Calculated properties

According to DFT (r2SCAN), CoMnLaC₂ (space group I-4m2) has a band centre from the Fermi level (filled shells, Co 3d) of -2.51 eV, an electrons per atom (filled shells, C 2p) of 3.3 and a band centre from the Fermi level (filled shells, C 2p) of -4.20 eV.

According to r2SCAN+rVV10, AmCuCs₂Cl₆ (space group Fm-3m) has a band centre from the Fermi level (filled shells, Am 5f) of -0.79 eV, an electrons per atom (filled shells, Cl 3p) of 5.5 and a band centre from the Fermi level (filled shells, Cl 3p) of -3.72 eV.

At the DFT (r2SCAN) level, PtYbP (space group P-6m2) shows a band centre from the Fermi level (filled shells, P 3p) of -4.03 eV.

At the DFT (r2SCAN) level, Ru₂LaGeC (space group Cmcm) shows a band centre from the Fermi level (filled shells, Ge 4s) of -9.17 eV, an electrons per atom (filled shells, Ge 4p) of 2.8, a band centre from the Fermi level (filled shells, Ge 4p) of -3.31 eV, an electrons per atom (filled shells, C 2p) of 2.9 and a band centre from the Fermi level (filled shells, C 2p) of -4.14 eV.

According to DFT (r2SCAN), AlNb₂Sb₃ (space group P-4m2) has a band centre from the Fermi level (filled shells, Sb 5p) of -3.77 eV.

According to DFT (r2SCAN), AlAuSc₂C (space group P4/mmm) has a band centre from the Fermi level (filled shells, C 2p) of -3.64 eV.

According to r2SCAN+rVV10, UTeSe (space group Pnma) has a band centre from the Fermi level (filled shells, Te 5p) of -2.59 eV, an electrons per atom (filled shells, Se 4p) of 4.3 and a band centre from the Fermi level (filled shells, Se 4p) of -3.17 eV.

According to DFT (r2SCAN), Y₆C₄Te (space group Cmcm) has a band centre from the Fermi level (filled shells, Te 5p) of -3.95 eV.